First-principles data

Within r²SCAN, cubic Ga2B [Im-3, #204] is found to have a magnetic moment of 0.0 μB per atom. Within PBEsol, hexagonal Ta12CrGa5C6 [P-62m, #189] (remark: the magnetic order is undecided) is found to have a magnetic moment of 0.0 μB per atom. Within r²SCAN, a (001) slab of tetragonal Zr2Ta8Mn9 [I4/mmm, #139] is found to have a work function φ of 4.2 eV. trigonal Sc3Co4Pd2In3 [P-3m1, #164] was studied in r²SCAN, where its cell volume per atom equals 16 Å³/atom. cubic LaTm3Se3S3 [I2_13, #199] was studied in HSE06 (remark: 4f levels left out), where its calculated Eg^dir equals 2.88 eV. Within r²SCAN, LaTaReO6 [P-4n2] is found to have a magnetisation with non-collinear order allowed of 0.00 T and a net moment per magnetic atom from an unconstrained noncollinear calculation of 0.00 μ_B. Within r²SCAN+U, monoclinic Ga3VO6 [C2/m, #12] is found to have a theoretical density of 5.75 g/cm³ and an energy relative to competing phases of 75 meV/atom. Within PET-OMat, harmonic, on a structure that the potential relaxed and DFT didn't, trigonal Mg2ZrAu [P3, #143] is found to have a frequency of the softest zone-centre optic mode with a machine-learning interatomic potential (negative when imaginary) of 21 1/cm, a maximum phonon frequency at Γ from a machine-learned interatomic potential (no NAC) of 317 1/cm, a lowest phonon frequency at cell-doubling wavevectors from a machine-learning potential (negative if imaginary) of 10 1/cm, a MLIP minimum phonon frequency ω_min (negative if imaginary, otherwise 0) of 0 1/cm, an upper limit of the phonon spectrum predicted by an ML potential of 317 1/cm and a MLIP-predicted mean phonon wavenumber of 150 1/cm. NiTi6N7 [C2/m] was studied in r²SCAN, where its theoretical density equals 5.59 g/cm³, its energy relative to competing phases equals 55 meV/atom, its energy of cohesion equals 6.38 eV atom⁻¹ and its total density of states (TDOS) at EF equals 0.36 per eV per atom. Within r²SCAN, triclinic Sr2MnOS3 [P1, #1] is found to have an E_form of -2.0 eV atom⁻¹. RuPd3P5 [Pc] was studied in r²SCAN+rVV10, where its E_form equals -0.5 eV atom⁻¹. Mo3S4 [R-3] was studied in r²SCAN, where its theoretical density equals 5.11 g/cm³, its energy relative to competing phases equals 51 meV/atom, its energy of cohesion equals 4.89 eV atom⁻¹ and its total density of states (TDOS) at EF equals 0.58 per eV per atom. Experiment gives it a density of 5.2 g/cm³ (X-ray density from lattice parameters). orthorhombic Fe2Mo2O9 [Cmc2_1, #36] was studied in r²SCAN+U, where its E_form equals -1.7 eV atom⁻¹. Within r²SCAN, Fe3CuAl4 [I4/mmm] is found to have a calculated energy gap of 0.0 eV. monoclinic BiCrGeO5 [P2_1/c, #14] was studied in r²SCAN+U+rVV10, where its cell volume per atom equals 12 Å³/atom. Within r²SCAN, TiFeAs2 [P-3m1] is found to have an E_form of -0.4 eV atom⁻¹. CdMn3Se4 [Pmma] was studied in HSE06, where its largest atomic magnetic moment equals 4.49 μ_B, its saturation magnetization equals 0.00 T and its energy gain of the FM state over the most stable alternative spin configuration equals -89 meV per magnetic atom. Within HSE06, triclinic BiBeRuO5 [P-1, #2] is found to have a calculated energy gap of 0.8 eV. CuZnGaS3 [C2221] was studied in HSE06, where its calculated Eg^dir equals 2.38 eV and its calculated energy gap including spin-orbit interaction equals 2.38 eV. monoclinic Ca2FeRhO6 [P2_1/c, #14] was studied in r²SCAN+U, where its magnetic moment equals 0.0 μB per atom. Within r²SCAN, tetragonal Ti5Mn3C [P4/mmm, #123] (remark: the magnetic order is undecided) is found to have a largest atomic magnetic moment of 2.91 μ_B, a saturation magnetization of 0.15 T, a Fermi-level spin polarization magnitude of 50 % and an energy gain of the FM state over the most stable alternative spin configuration of 3 meV per magnetic atom. tetragonal Fe2CuAl2 [I4/mmm, #139] was studied in r²SCAN, where its theoretical density equals 6.06 g/cm³, its energy relative to competing phases equals 17 meV/atom, its energy of cohesion equals 4.30 eV atom⁻¹ and its total density of states (TDOS) at EF equals 0.34 per eV per atom. Within HSE06, K7Mg3Os2Ta2O12F9 [P4/nmm] is found to have a calculated energy gap of 1.2 eV. Within r²SCAN, tetragonal NaCoAs [P4/nmm, #129] (remark: the magnetic order is undecided) is found to have a magnetic moment of 0.0 μB per atom. cubic Mn2CuIn [F-43m, #216] was studied in r²SCAN, where its cell volume per atom equals 15 Å³/atom. A (210) slab of orthorhombic CaAgBi [Pnma, #62] was studied in r²SCAN+rVV10, where its E_vac − E_VBM equals 4.2 eV. Within r²SCAN+rVV10, triclinic ZrVSbO7 [P-1, #2] is found to have an E_form of -2.6 eV atom⁻¹. Within r²SCAN+rVV10, triclinic TiWS4 [P1, #1] is found to have a theoretical density of 5.26 g/cm³, an energy relative to competing phases of 88 meV/atom and an energy of cohesion of 5.40 eV atom⁻¹. Within r²SCAN linear response, monoclinic CrMoO3 [P2/c, #13] is found to have a spin-wave bandwidth (linear response) of 321 meV, a linear-response Curie–Weiss temperature ΘCW of -516 K, a spin-wave speed c from linear-response exchange parameters of 27.7 km s⁻¹ and a mean-field T_N from linear-response exchange constants of 1282 K. MgAl2O4 [Cmmm] was studied in r²SCAN, where its ε∞ (r2SCAN) equals 2.90. In experiments on MgAl2O4 (Fd-3m), the electronic permittivity is 2.95 (square of refractive index, labelled sodium D line). tetragonal Sr3Si2O7 [I4/mmm, #139] was studied in r²SCAN, where its shear elastic modulus equals 104 GPa and its Young's modulus (Y) equals 258 GPa. triclinic SbI2F [P-1, #2] was studied in r²SCAN+rVV10, where its incompressibility equals 8 GPa.